r²SCAN+D3(BJ) predicts that C18H16N2O4 (space group P-1) (remark: without LO-TO splitting) has a highest Γ-point phonon frequency of 3204 1/cm.